DFT results

r²SCAN+rVV10 gives a single W adatom on graphene under 1.5% of biaxial tension (remark: functionals disagree on its spin) a distance to the nearest C atom (at the easiest hop's saddle) of 2.31 Å, a height above the clean surface's outermost atom (at the easiest hop's saddle) of 2.37 Å, a Bader charge (at the easiest hop's saddle) of 0.37 e and a magnitude of its Hirshfeld spin moment (at the easiest hop's saddle) of 5.06 μB.